Nb2Zr2B3 (C2/m, #12) by HSE06 hybrid DFT → vt (polycrystal) 4.182 km/s, Debye temperature (elastic) 562.1 K
Sr4Ir4Ga2SiGe (I4mm, #107) by HSE06 hybrid DFT → calculated energy gap 0.00 eV
(10-10)-oriented V2GaC surface (P6_3/mmc, #194), 12.6 Å thick film by r2SCAN meta-GGA → DOS near EF (about ±0.2 eV) 0.704 states/eV per atom
TaNbPt3S2Se8 (Cm, #8) by r2SCAN+D3(BJ) → E_form -0.62 eV/atom